BaSr₅Au₄Zn₄As₈ (space group C2/m, no. 12)
functional: HSE06
remark: doubtful: it includes the strain energy of another functional's geometry
mixing enthalpy with respect to P-3m1 Ba₃Au₂Zn₂As₄ and P-3m1 Sr₃Au₂Zn₂As₄: 2.846 meV atom⁻¹